Compound; Symmetry; Case; Theory; Remark; Mobility of holes in the photodiode [cm²/(V s)]
Ag2InGaO4 (silver indium gallium oxide); C2/m; wavelength: 355, thickness: 2000, diameter: 80, bias: 5, gap: HSE06, bands: semilocal, hole mobility: 12; a device simulation on DFT inputs; with an input set by hand; 12.0
N11Si6Y3; P4bm; wavelength: 193, thickness: 2000, diameter: 50, bias: 3, gap: HSE06, bands: semilocal, electron mobility: 20; AMSET (on r2SCAN's bands); with an input set by hand; 10.0